Simulation summary

Nb2Ti2CN3 (space group No. 123) by LDA -> density of electronic states g(E) within roughly 0.4 eV on either side of the Fermi level 0.446 states/eV per atom
VMoTa3Se10 (space group No. 160), neutral vacant selenium site (Va_Se) (site 2 of 10), vs. pure elements, 45 atoms/cell by rVV10 -> defect formation enthalpy ΔH_f 1.3 eV
In2AsSb (space group No. 1), cadmium-on-indium substitution (Cd_In) (site 2 of 4), 1 in every 16 substituted by PBEsol -> theoretical electronic gap between occupied and empty levels 0.000 eV
Sn2AgMgSr(100) (space group No. 119), d_slab = 13.8 Å by r2SCAN+D3(BJ) -> density of electronic states g(E) within roughly 0.2 eV on either side of the Fermi level 0.248 states/eV per atom
CdCu2GeS3Te(010) (space group No. 8), d_slab = 7.9 Å by r2SCAN -> conduction band minimum below the vacuum level 3.9 eV
Fr2AsOF5 (space group I4mm) by PBEsol -> softest optical mode frequency at q = 0 (negative if unstable) 42.57 cm⁻¹
CrVTaC2(11-20) (space group No. 160), d_slab = 4.5 Å by PBEsol -> surface energy σ 3.4 J/m^2
Ca2PdAl3 (space group R-3m), In substituting for Al, 1 in 12 by HSE06 -> substitution energy E_sub 0.0 eV
Cu4Pt5W (space group No. 123) by BEEF-vdW (remark: doubtful: it includes the strain energy of another functional's geometry) -> formation energy -0.1 eV/atom
Sn2GeSi (space group P21/m), (010) surface, 8.6 Å film, hydrogen-capped by HSE06 -> z_max − z_min of the non-H nuclei in the slab 6.399 angstrom, smallest separation between two non-hydrogen atoms 2.387 angstrom
CuLaBaS2Se (space group No. 63), neutral native sulfur interstitial (S_i), vs. pure elements, 36 atoms/cell by PBEsol -> defect formation enthalpy ΔH_f 0.4 eV
SnCu2P2(10-11) (space group No. 164), d_slab = 11.8 Å by HISS -> density of electronic states g(E) within roughly 0.2 eV on either side of the Fermi level 0.294 states/eV per atom